Calculated properties

- 6H-ZnS (P6₃mc), -3% uniaxial strain parallel to [112̄0]: DFT-HSE06 mean nearest-neighbour distance 2.334 Å, minimum first-shell coordination distance d_min of S 2.333 Å, distance from sulfur to the furthest atom in its first coordination sphere 2.349 Å
- C₈H₆Se₂ (P2₁/c), in the unit cell of C₈H₆S₂: r2SCAN+D3(BJ) mean nearest-neighbour distance 1.214 Å, average of the 2 shortest interatomic distances from the Se site 1.866 Å
- Ga₃NAs₂ (I4̄m2), +1.6% biaxial strain in (001), no Poisson relaxation: DFT-r2SCAN mean nearest-neighbour distance 2.273 Å, minimum first-shell coordination distance d_min of As 2.414 Å, distance from arsenic to the furthest atom in its first coordination sphere 2.417 Å
- YNaPb₂S₄ (P2/m), in the unit cell of YNaSn₂S₄: DFT-HSE06 mean nearest-neighbour distance 2.795 Å, average of the 6 shortest interatomic distances from the Pb site 2.948 Å
- β-Pt₂Si, shear strain of +6.75% between the [11̄00] and [0001] directions: DFT-r2SCAN mean nearest-neighbour distance 2.415 Å, minimum first-shell coordination distance d_min of Pt 2.365 Å, distance from platinum to the furthest atom in its first coordination sphere 2.966 Å
- Ta₄Nb₇ (P1̄), -1.5% biaxial strain in (001), no Poisson relaxation: DFT-r2SCAN mean nearest-neighbour distance 2.808 Å, minimum first-shell coordination distance d_min of Nb 2.792 Å, distance from niobium to the furthest atom in its first coordination sphere 2.872 Å
- ordered BaHf₀.₅Zr₀.₅F₆ (C222), +1.5% biaxial strain in (100), no Poisson relaxation: DFT-HSE06 mean nearest-neighbour distance 2.159 Å, minimum first-shell coordination distance d_min of Zr 2.042 Å, distance from zirconium to the furthest atom in its first coordination sphere 2.239 Å
- Ag₁₀AlCd (C2/m), -2.25% biaxial strain in (010), no Poisson relaxation: DFT-r2SCAN mean nearest-neighbour distance 2.813 Å, minimum first-shell coordination distance d_min of Cd 2.864 Å, distance from cadmium to the furthest atom in its first coordination sphere 2.954 Å
- ordered Sn₀.₂Ge₀.₈S (C2/m), in the unit cell of SnGe₄Se₅: DFT-PBEsol mean nearest-neighbour distance 2.656 Å, average of the 6 shortest interatomic distances from the S site 2.822 Å
- Hf₅MoCo₄ (P4/mmm), shear strain of +4.5% between the [100] and [001] directions: DFT-r2SCAN mean nearest-neighbour distance 2.717 Å, minimum first-shell coordination distance d_min of Hf 2.692 Å, distance from hafnium to the furthest atom in its first coordination sphere 3.371 Å
- CaTcF6 (R-3), -3% biaxial strain in the (0001) plane, other dimensions held: DFT-PBEsol mean nearest-neighbour distance 1.965 Å, minimum first-shell coordination distance d_min of Tc 1.927 Å, distance from technetium to the furthest atom in its first coordination sphere 1.927 Å
- CuAlBr4 (I-4): DFT-HSE06 (remark: doubtful: two programs disagree under PBEsol) mean nearest-neighbour distance 2.345 Å, cell length c 10.53 Å, average of the 4 shortest interatomic distances from the Al site 2.317 Å